Calculated properties

| Formula | System | Functional | Remark | Zero-point correction to the energy relative to the free gas (at the transition state for passing through) [eV] |
|---|---|---|---|---|
| Ne/1H-MoSe2 (one Ne atom, free-standing monolayer, one top-side V_Se) | - | r²SCAN+rVV10 | bonds of the sheet break open; new bonds form within the sheet | 0.036 |
| single HF molecule + free-standing monolayer h-BN with an 16-atom, four-ring pyrene-shaped pore and 10 rim atoms each terminated by one H | after relaxation the defect differs on its two sides, one called upper | r²SCAN+rVV10 | - | 0.028 |